Simulation summary

## (101)-oriented α-cristobalite SiO2 capped with 4.9 NH2 per nm² of surface, reaction NH2* + aniline → NHPh* + NH3, lateral cell area: 1.63 nm²
rev-vdW-DF2//r2SCAN+rVV10 results
remark: r2SCAN+rVV10 missed its lab check on barriers; the slab has a lower form; the surface is metastable, as it has a lower form
activation barrier from the adsorbed state: 1.49 eV
energy of the transition state with respect to the separated reactants: 0.83 eV

## Mo(110) bearing 5.4 terrace Cl per nm², etch step *MoOCl3 + *Cl → MoOCl4(g) (the Mo is an adatom, and takes Cl from the terrace), lateral cell area of 1.12 nm²
rev-vdW-DF2//r2SCAN+rVV10 results
remark: not checked against measurements; its electronic state is in doubt; the saddle may be that of another motion
activation energy: 0.84 eV
reverse barrier from the adsorbed products: 0.00 eV

## otherwise uncovered silicon (001) surface with 2×1 periodicity, reaction SiHCl* → Si* + HCl(g) (elimination from an adsorbed fragment; the group's Cl leaves with one of its own H atoms) bridging the two atoms of one dimer (Si and Si), 2.36 nm² slab cell
HSE06-D3(BJ)//r2SCAN+rVV10 results
remark: not checked against measurements; its electronic state is in doubt; the path was followed in a higher electronic state; the products lie above the transition state; the saddle covers only part of the step
activation energy: 0.91 eV

## amorphous Si3N4 with 4.3 NH2 and 4.3 NH per nm², carrying the product of Mo(CO)6 → Mo(CO)5* + CO, reaction Mo(CO)5* + H2 → Mo(CO)4(H2)* + CO, lateral cell area: 1.16 nm²
HSE06-D3(BJ)//r2SCAN+rVV10 results
remark: not checked against measurements; its edge-sharing tetrahedra may be unusually reactive; one patch of a glass that a learned potential made; the ligand could probably leave far faster unaided; the slab has a lower form
activation barrier from the adsorbed state: 1.37 eV
energy of the transition state with respect to the separated reactants: 1.25 eV

## clean Si0.5Ge0.5(001)-(2×1) with ain-plane = a_Si (ε = −2.0%), reaction Ge (adatom) + Si (top layer) → Ge (top layer) + Si (adatom) (an adatom's exchange into the top layer), 2.36 nm² slab cell
rev-vdW-DF2//r2SCAN+rVV10 results
remark: not checked against measurements; one random arrangement of the alloy
activation energy: 1.07 eV
energy barrier of the reverse step: 0.75 eV

## clean Ge-terminated Si(001)-(2×1), reaction Ga (adatom) + Ge (top layer) → Ga (top layer) + Ge (adatom) (an adatom's exchange into the top layer), 2.36 nm² slab cell
RPBE//r2SCAN+rVV10 results
remark: not checked against measurements
activation energy: 0.77 eV
energy barrier of the reverse step: 0.43 eV

## pristine Cu(111), reaction benzotriazole → C6H5N3* (with its ring open), lateral cell area: 0.88 nm²
rev-vdW-DF2//r2SCAN+rVV10 results
remark: r2SCAN+rVV10 missed its lab check on barriers
activation barrier from the adsorbed state: 1.11 eV
energy of the transition state with respect to the separated reactants: 0.32 eV